compound	space group	case	theory	remark	result
LiH2SeI	Pmma	neutral Li self-interstitial, 40-atom simulation cell	DFT (r2SCAN)	-	net magnetic moment of the simulation cell (spin only) 1 μB; highest spin magnetic moment among all atomic sites 0.065 μB
CaAl2O4 (calcium aluminum oxide)	P21/m	Ca-site Nb, site fraction 1/4	r²SCAN+D3(BJ)-ATM	-	net magnetic moment of the simulation cell (spin only) 1 μB; highest spin magnetic moment among all atomic sites 0.607 μB
LN-type ZnSnO3	-	Sn-site Na, Na doping level: 25%	DFT (LDA)	-	net magnetic moment of the simulation cell (spin only) 3 μB; highest spin magnetic moment among all atomic sites 0.389 μB
Sr3ScRhO6	R-3c	Pd substituting for Rh, 1 in 4	r²SCAN+rVV10	-	net magnetic moment of the simulation cell (spin only) 1 μB; highest spin magnetic moment among all atomic sites 0.598 μB
MgMnVP2O8F2	P-1	neutral P vacancy, 30-atom simulation cell	r²SCAN+rVV10	-	net magnetic moment of the simulation cell (spin only) 7 μB
HfSnO4 (hafnium tin oxide)	I-4m2	neutral Sn vacancy, 30-atom simulation cell	DFT (r2SCAN)	-	net magnetic moment of the simulation cell (spin only) 4 μB; highest spin magnetic moment among all atomic sites 0.645 μB
6H-Ba4Ta2O9	P63/m	Ta-site Zr, site fraction 1/4	DFT-PBEsol	-	net magnetic moment of the simulation cell (spin only) 1 μB; highest spin magnetic moment among all atomic sites 0.398 μB
TlInTiF6 (thallium indium titanium fluoride)	Cm	F-site S (site 3 of 4), site fraction 1/24	DFT-PBEsol	-	net magnetic moment of the simulation cell (spin only) 1 μB; highest spin magnetic moment among all atomic sites 0.201 μB
SrNiTeO6	P312	neutral H at an interstitial site, 27-atom simulation cell	PBEsol+SOC	-	net magnetic moment of the simulation cell (spin only) 1 μB; highest spin magnetic moment among all atomic sites 0.687 μB; maximum on-site orbital magnetic moment (absolute value) 0.052 μB
Ag2Cu2O3 (silver copper oxide)	Fddd	O-site P (next to 4 Cu), site fraction 1/12	hybrid DFT (HSE06)	-	net magnetic moment of the simulation cell (spin only) 3 μB; highest spin magnetic moment among all atomic sites 0.672 μB
Sn2Ge9Si	P3m1	In substituting for Ge (site 7 of 9), 1 in 36	optB88-vdW	doubtful	net magnetic moment of the simulation cell (spin only) 0.248 μB; highest spin magnetic moment among all atomic sites 0.016 μB
MgAl2O4 (magnesium aluminum oxide)	I41/amd	O-site H, site fraction 1/16	DFT (r2SCAN)	-	net magnetic moment of the simulation cell (spin only) 0.999 μB; highest spin magnetic moment among all atomic sites 0.101 μB
CaGaAlS4 (calcium gallium aluminum sulfide)	Cmcm	neutral Al vacancy, 56-atom simulation cell	B1WC	-	net magnetic moment of the simulation cell (spin only) 1 μB; highest spin magnetic moment among all atomic sites 0.152 μB
ReO3-type WO3	-	W-site Re, Re doping level: 11.1%	PBE0	doubtful	net magnetic moment of the simulation cell (spin only) 0.250 μB; highest spin magnetic moment among all atomic sites 0.074 μB
B-type Sc2O3	C2/m	Pd substituting for Sc (site 3 of 3), 1 in 12	DFT (r2SCAN)	-	net magnetic moment of the simulation cell (spin only) 1 μB; highest spin magnetic moment among all atomic sites 0.573 μB
CdI2 (cadmium iodide)	P-3m1	I-site Te (site 2 of 5), site fraction 1/30	DFT (LDA)	-	net magnetic moment of the simulation cell (spin only) 1.004 μB; highest spin magnetic moment among all atomic sites 0.277 μB
Ba3ZrTi2O9 (barium zirconium titanium oxide)	P-3m1	neutral Ti vacancy, 30-atom simulation cell	PBEsol+U	-	net magnetic moment of the simulation cell (spin only) 4 μB; highest spin magnetic moment among all atomic sites 0.668 μB
Ga2Al2P3Sb	P3m1	neutral Al on the Sb site, 32-atom simulation cell	ωB97X	doubtful	net magnetic moment of the simulation cell (spin only) 0.500 μB; highest spin magnetic moment among all atomic sites 0.062 μB
AgAlS2 (silver aluminum sulfide)	P3m1	Ag-site Nb, site fraction 1/9	BEEF-vdW	-	net magnetic moment of the simulation cell (spin only) 3.987 μB; highest spin magnetic moment among all atomic sites 1.950 μB
Ba3In2O4S2	I4/mmm	neutral S vacancy, 33-atom cell	DFT-PBEsol	doubtful	net magnetic moment of the simulation cell (spin only) 0.312 μB; highest spin magnetic moment among all atomic sites 0.029 μB
ScMnF5 (scandium manganese fluoride)	C2/c	neutral F self-interstitial, 28-atom simulation cell	DFT (r2SCAN)	-	net magnetic moment of the simulation cell (spin only) 19 μB; highest spin magnetic moment among all atomic sites 4.205 μB
Sc2GaAlN4	I-4	neutral Al vacancy, 32-atom cell	hybrid DFT (HSE06)	doubtful: the k-mesh, or the interpolation on it, may be too coarse	net magnetic moment of the simulation cell (spin only) 0.500 μB; highest spin magnetic moment among all atomic sites 0.093 μB
In4Ga2P5As	Pm	neutral In vacancy (site 2 of 4), 24-atom simulation cell	DSH	doubtful	net magnetic moment of the simulation cell (spin only) 0.500 μB; highest spin magnetic moment among all atomic sites 0.076 μB
BeY3CrS7 (beryllium yttrium chromium sulfide)	P63	neutral Cu at an interstitial site, 24-atom simulation cell	MGGAC	not the ground state	net magnetic moment of the simulation cell (spin only) 7 μB; highest spin magnetic moment among all atomic sites 3.337 μB
LiTl4F5 (lithium thallium fluoride)	I4/m	F-site S (2-fold site), site fraction 1/15	DFT (r2SCAN)	-	net magnetic moment of the simulation cell (spin only) 1 μB; highest spin magnetic moment among all atomic sites 0.307 μB
zinc-blende GaAs	F-43m	Mo substituting for Ga, 1 in 16	DFT (LDA)	-	net magnetic moment of the simulation cell (spin only) 1.035 μB; highest spin magnetic moment among all atomic sites 0.730 μB
LiTl2FeF6 (lithium thallium iron fluoride)	Fm-3m	neutral Tl vacancy, 40-atom simulation cell	DFT (r2SCAN)	doubtful: the moment doesn't fit the electron count, so bands are partly filled on this k-mesh	net magnetic moment of the simulation cell (spin only) 19.58 μB; highest spin magnetic moment among all atomic sites 4.162 μB
La3AlO6 (lanthanum aluminum oxide)	Cmc21	O-site Br (site 3 of 4), site fraction 1/24	DFT (r2SCAN)	-	net magnetic moment of the simulation cell (spin only) 1 μB; highest spin magnetic moment among all atomic sites 0.069 μB
Na3Ca3AlSb4	P63mc	Lu substituting for Ca, 1 in 12	DFT (LDA)	doubtful	net magnetic moment of the simulation cell (spin only) 0.077 μB; highest spin magnetic moment among all atomic sites 0.011 μB
BaMg2FeH8 (barium magnesium iron hydride)	P-3m1	Mg-site Cu, site fraction 1/6	DFT (LDA)	-	net magnetic moment of the simulation cell (spin only) 1 μB; highest spin magnetic moment among all atomic sites 0.234 μB
YSc2In3Se6	C2/m	Pb substituting for In (site 1 of 2), 1 in 9	DFT-PBEsol	doubtful: the moment doesn't fit the electron count, so bands are partly filled on this k-mesh	net magnetic moment of the simulation cell (spin only) 0.861 μB; highest spin magnetic moment among all atomic sites 0.145 μB
KFeO2 (potassium iron oxide)	I-42d	K-site Rb, site fraction 1/8	optB86b-vdW	-	net magnetic moment of the simulation cell (spin only) 0.000 μB; highest spin magnetic moment among all atomic sites 3.436 μB